Al3BN2P2 (P3m1) was studied in vdW-DF-cx, where its near-Fermi-level density of states (DOS, window half-width ≈ 0.4 eV) equals 0.068 states/eV per atom. V8Rh (I4/mmm) was studied in HISS, where its near-Fermi-level density of states (DOS, window half-width ≈ 0.4 eV) equals 0.835 states/eV per atom.